| crystal | space group | system | functional | density of electronic states g(E) within roughly 0.2 eV on either side of the Fermi level [states/eV per atom] |
|---|---|---|---|---|
| 1T-TiSe2 | P-3m1 | sheet, 3 layers | rev-vdW-DF2 | 0.309 |